When Ge2ON2 [Cmc2_1] is calculated with DFT-r2SCAN (remark: signs depend on the cell's orientation), the ionic contribution to the Pockels coefficient r23 is -1.09 pm/V, the ionic contribution to the Pockels coefficient r33 is 0.02 pm/V, the ionic contribution to the Pockels coefficient r13 is -0.02 pm/V, the ionic contribution to the Pockels coefficient r51 is 0.01 pm/V and the ionic contribution to the Pockels coefficient r42 is -0.19 pm/V.
When holes in La2Mo2O9 [P1] is calculated with r²SCAN + spin-orbit coupling, the S at carrier concentration 1e+18 cm⁻³ and T = 900 K is 756 μV/K, the S at carrier concentration 1e+19 cm⁻³ and T = 900 K is 558 μV/K, the S at carrier concentration 1e+20 cm⁻³ and T = 900 K is 359 μV/K and the S at carrier concentration 1e+21 cm⁻³ and T = 900 K is 158 μV/K.
When CoMnCr4S8 [F-43m] is calculated with DFT-r2SCAN, the high-frequency edge of the phonon DOS is 383 cm^-1, the frequency of the highest longitudinal optical (LO) mode at the Γ point is 378 cm^-1, the mean phonon frequency is 249 cm^-1, the Debye temperature from the mean phonon frequency is 477 K, the largest frequency gap in the phonon band structure is 0 cm^-1 and the zero-point vibrational energy is 46.3 meV per atom.
When BaAu2O4 [I4_1/a] (300 K) is calculated with DFT-r2SCAN, the phonon thermal conductivity in the a direction inside one 100 nm grain is 6.1 W/m-K, the b-axis lattice thermal conductivity of a single 100 nm grain is 6.1 W/m-K and the κL along c in a single 100 nm grain is 6.8 W/m-K.
We ran DFT-r2SCAN on Zn3InGaO6 [R3m] and found that its largest component of the Pockels tensor is 1.28 pm/V, its maximum n³r is 10.6 pm/V and its highest n³r normalized by the relative permittivity in the field direction is 0.93 pm/V.
We ran DFT-r2SCAN on BaPt2S4 [P2_1/m] (300 K) and found that its cubic anharmonic force as a percentage of the harmonic force at classical thermal displacements is 16, its percentage share of four-phonon interactions in the scattering of heat-conducting phonons is 10 and its coherences' conductivity κC as a percentage of total lattice thermal conductivity is 4.
When Sb2SeS2 [R-3m] is calculated with r²SCAN+rVV10 and r²SCAN, the vibrational frequency with the highest IR intensity is 59 cm^-1, the integrated intensity of the strongest infrared absorption band is 4505 km/mol, the infrared intensity sum is 5751 km/mol and the highest longitudinal-optic (LO) polar mode frequency is 258 cm^-1.
When ZnCo2SbO6 [P1] is calculated with r²SCAN+U, the u_rms(Sb) along a at 298 K is 0.058 Å, the rms displacement of Sb along the b axis at 298 K is 0.057 Å, the rms thermal displacement of Sb atoms parallel to c at 298 K is 0.063 Å, the u_rms(O) along a at 298 K is 0.075 Å, the rms displacement of O along the b axis at 298 K is 0.074 Å and the rms thermal displacement of O atoms parallel to c at 298 K is 0.080 Å.
We ran DFT-r2SCAN on Gd3InO6 [Cmc2_1] and found that its E_hull is 45 meV per atom, its atomization energy per atom is 6.36 eV/atom and its ρ_calc is 7.87 g/cm^3.
We ran DFT-r2SCAN on Ba2Ta15O32 [R-3] (at 300 K) and found that its phonon frequency at 50% of cumulative κ_lat (grain size 100 nm) is 49 cm^-1 and its phonon frequency at 90% of cumulative κ_lat (grain size 100 nm) is 180 cm^-1.
We ran HSE06 + spin-orbit coupling on holes in BaSnS3 [Pnma] and found that its S at carrier concentration 1e+18 cm⁻³ and T = 900 K is 720 μV/K, its S at carrier concentration 1e+19 cm⁻³ and T = 900 K is 522 μV/K, its S at carrier concentration 1e+20 cm⁻³ and T = 900 K is 324 μV/K and its S at carrier concentration 1e+21 cm⁻³ and T = 900 K is 135 μV/K.
When MoPO4 [Cmcm] is calculated with r²SCAN+U and HSE06, the highest longitudinal-optic (LO) polar mode frequency is 1196 cm^-1.
We ran HSE06 + spin-orbit coupling on In4AsP3 [Amm2] and found that its intrinsic Seebeck coefficient at 600 K is -638 μV/K and its intrinsic Seebeck coefficient at 900 K is -403 μV/K.
When P2O5 [Fdd2] is calculated with DFT-r2SCAN, the powder SHG coefficient is 0.44 pm/V, the maximum SHG coefficient d for parallel pump and harmonic polarizations is 0.57 pm/V and the Miller δ is 0.149 pm/V.
When the magnesium 2p3/2 core state in brannerite-type MgV2O6 is calculated with DFT-HSE06, the binding energy relative to the valence band maximum is 47.02 eV.
We ran HSE06 + spin-orbit coupling on electron transport in SrNb2V2O11 [Cm] and found that its S at carrier concentration 1e+18 cm⁻³ and T = 600 K is -679 μV/K, its S at carrier concentration 1e+19 cm⁻³ and T = 600 K is -482 μV/K, its S at carrier concentration 1e+20 cm⁻³ and T = 600 K is -293 μV/K and its S at carrier concentration 1e+21 cm⁻³ and T = 600 K is -148 μV/K.